Simulation summary

Calculations on a vanadium interstitial in nickel disilicide (NiSi₂) (#225) with r²SCAN (remark: not checked against measurements) yield a solution energy of V relative to bulk V of -0.49 eV. With r²SCAN, we obtain for Y on the Nb site in Nb₄N₃ (#139) (energetically preferred site among the inequivalent ones) (remark: not checked against measurements) an Y impurity formation energy, referenced to bulk Y and bulk Nb of -0.50 eV. With r²SCAN, we obtain for a Co interstitial in titanium monosilicide (TiSi) (#62) (remark: not checked against measurements) a solution energy of Co relative to bulk Co of 1.73 eV. Calculations on Ga on the N site in tantalum heminitride (Ta₂N) (#162) (lowest-energy inequivalent site, rich limits bounded by the elemental phases or spontaneous vacancy formation, competing compounds not considered) with r²SCAN (remark: not checked against measurements) yield a solution energy of Ga under Ta-rich conditions, relative to bulk Ga of 3.36 eV and a solution energy of Ga under N-rich conditions, relative to bulk Ga of 6.45 eV. With r²SCAN, we obtain for Be on the W site in tungsten monocarbide (WC) (#187) (chemical-potential range limited by precipitation of the pure elements or by vacancies forming spontaneously, without other compounds as competing phases) (remark: not checked against measurements; may not be converged with the cell's size) a solution energy of Be under W-rich conditions, relative to bulk Be of 4.70 eV and a solution energy of Be under C-rich conditions, relative to bulk Be of 4.23 eV. Calculations on Al on the Si site in ruthenium monosilicide (RuSi) (#221) (chemical-potential range limited by precipitation of the pure elements or by vacancies forming spontaneously, without other compounds as competing phases) with RPBE on r2SCAN geometries (remark: not checked against measurements) yield a solution energy of Al under Ru-rich conditions, relative to bulk Al of -1.10 eV and a solution energy of Al under Si-rich conditions, relative to bulk Al of -0.63 eV. Calculations on Au on the Ta site in Ta₄N₅ (#87) with r²SCAN (remark: not checked against measurements) yield an Au impurity formation energy, referenced to bulk Au and bulk Ta of 6.16 eV. With r²SCAN, we obtain for Ga on W's site in WN (Pm-3m) (remark: not checked against measurements) a Ga impurity formation energy, referenced to bulk Ga and bulk W of 2.72 eV. With HSE06 on r2SCAN geometries, we obtain for amorphous Al₂SiO₅ with one added Mo atom (defect charge +3, EF at mid-gap, mean over cells (lowest-energy site in each)) (remark: not checked against measurements; a learned potential made the glass) a solution energy relative to an isolated Mo atom of -2.68 eV. Calculations on Ag on the C site in Ta₂AlC (#194) with optB86b-vdW on r2SCAN geometries (remark: not checked against measurements) yield a dissolution energy of Ag with bulk Ag and diamond as reference states of 8.45 eV. With optB86b-vdW on r2SCAN geometries, we obtain for interstitial Zn in Ta2C (P-3m1) (remark: not checked against measurements) a solution energy of Zn relative to bulk Zn of 4.60 eV. With optB86b-vdW on r2SCAN geometries, we obtain for Fe on the vanadium site in divanadium nitride (V₂N) (#162) (chemical-potential range limited by precipitation of the pure elements or by vacancies forming spontaneously, without other compounds as competing phases) (remark: not checked against measurements) a solution energy of Fe under V-rich conditions, relative to bulk Fe of 1.68 eV and a solution energy of Fe under N-rich conditions, relative to bulk Fe of 0.03 eV. With DD-PBE0 on r2SCAN geometries, we obtain for amorphous Si₂N₂O with one added W atom (q = 0, average of the lowest-energy sites of the cells) (remark: not checked against measurements; a learned potential made the glass; the guest binds to a flaw of the glass in some cells) a solution energy relative to an isolated W atom of -3.97 eV. Calculations on amorphous GeSe with one added Co atom (defect charge -1, EF at mid-gap, mean over cells (lowest-energy site in each)) with PBEsol on r2SCAN geometries (remark: not checked against measurements; a learned potential made the glass; charge or spin leaves the guest in some cells) yield a solution energy relative to bulk Co of 0.05 eV and a solution energy relative to an isolated Co atom of -5.77 eV. Calculations on Sc on the Ti site in titanium mononitride (TiN) (#225) (chemical-potential range limited by precipitation of the pure elements or by vacancies forming spontaneously, without other compounds as competing phases) with r²SCAN (remark: not checked against measurements) yield a solution energy of Sc under Ti-rich conditions, relative to bulk Sc of -1.26 eV and a solution energy of Sc under N-rich conditions, relative to bulk Sc of -3.48 eV. With PBEsol on r2SCAN geometries, we obtain for amorphous Y₂Si₂O₇ with one added Rh atom (q = 0, average of the lowest-energy sites of the cells) (remark: not checked against measurements; a learned potential made the glass) a solution energy relative to bulk Rh of 3.34 eV and a solution energy relative to an isolated Rh atom of -3.33 eV.